r²SCAN ΔSCF on HSE06 geometries run on amorphous HfO2 on amorphous SiO2, Hf atom (bonded to 1 H at 1.96 Å and 6 O at 2.00 to 2.42 Å; bonded to the added H; 0.4 Å into the amorphous HfO2 from the interface) at interstitial H (charge -1; 0.9 Å into the amorphous SiO2 from the interface) in a stack (remark: atoms' shifts narrowly missed their lab check; one small model of the interface; the frozen core made Hf's shifts 21% too large in test molecules; not converged with the cell's size) finished: ΔBE (Hf 4f, same atom, with defect minus without) = -0.45 eV
r²SCAN ΔSCF run on a-HfO2 between two TiN(001) contacts, Hf atom (bonded to 5 O at 2.05 to 2.48 Å and 1 N at 2.33 Å; 1.8 Å from the defect's centre; 2.4 Å into the amorphous HfO2 from the electrode's outer plane) at an O vacancy (2.0 Å into the amorphous HfO2 from the electrode's outer plane) in a stack (remark: atoms' shifts narrowly missed their lab check; one small model of the interface; the stack has a lower, rebuilt form; without the defect, a final state screened by an electron from the metal, up to 1 eV under the poorly screened one; the frozen core made Hf's shifts 21% too large in test molecules) finished: ΔBE (Hf 4f, same atom, with defect minus without) = -0.86 eV
r²SCAN ΔSCF run on monoclinic HfZrO4 in Pc, C–C complex (CO–CO), polar orthorhombic phase, Hf and Zr in alternate (001) planes, charge +2, on the O site with 2 Hf at 2.04 to 2.13 Å and 1 Zr at 2.17 Å and the O site with 2 Hf at 2.04 to 2.14 Å and 1 Zr at 2.17 Å, atom: Hf with 5 O at 1.96 to 2.16 Å and 2 C at 2.29 to 2.31 Å, 2.3 Å from the defect (remark: such values missed their lab check, which had only other elements; the frozen core may make Hf's shifts 10 to 20% too large) finished: Hf 4f binding energy shift with respect to the pristine bulk = 0.16 eV, initial-state term of ΔEB(Hf 4f) (defective minus perfect crystal) = 0.22 eV, screening contribution to the Hf 4f binding-energy shift with respect to the pristine crystal = -0.06 eV
PBEsol ΔSCF on r²SCAN geometries run on monoclinic HfO2, native Hf interstitial (Hf_i), charge 0, atom: Hf with 6 O at 2.11 to 2.73 Å and 3 Hf at 2.58 to 2.85 Å, part of the defect (remark: such values missed their lab check, which had only other elements; the frozen core may make Hf's shifts 10 to 20% too large) finished: Hf 4f binding energy shift with respect to the pristine bulk = -2.73 eV